Computed values

Q: What does MACE-MPA-0 (machine-learned potential) give for Ca6Cd2N (Fm-3m) (ε_biax = +0.5% in the (111) plane)?
A: The volume is 29 Å³ per atom.

Task: estimate the GGA-PBEsol result for TiMnO4 (P21/c) (ε_biax = -1% in the (001) plane).
Answer: largest spin moment on one atom 2.252 μB, energy relative to the unstrained cell 2.606 meV/atom and mean in-plane stress, positive in tension -4.258 GPa

Task: estimate the PET-MAD-S 1.6 (machine-learned potential) result for In5Ga3Sb4As4 (R3m).
Answer: formation energy -0.3 eV per atom

Q: What does HSE06+D3 give for C4H20B4Cl2N2O6 (P-1)?
A: The theoretical smallest direct gap is 5.457 eV.